| crystal | space group | method | remark | E_form [eV/atom] |
|---|---|---|---|---|
| Cd2HgZnSe4 | P-4m2 | DFT (PBEsol) | - | -0.49 |
| Nb3Mo3RuCu | Pmm2 | PET-OMat-S (machine-learned potential) | - | 0.03 |
| Co5IrNi3 | P31m | hybrid DFT (HSE06) | doubtful: the cell isn't fully relaxed | -0.11 |
| LaAgMg3In2 | P-4m2 | DFT (r2SCAN) | - | -0.28 |
| MgCd3STe3 | P3m1 | DFT-LDA | - | -0.57 |
| Ti2IrNi3 | R-3m | PET-OMat-S (machine-learned potential) | - | -0.46 |
| YZnNiGe2 | I-4m2 | DFT (PBEsol) | - | -0.62 |
| Hf3S4Se2 | Cm | r²SCAN+rVV10+SOC | - | -1.76 |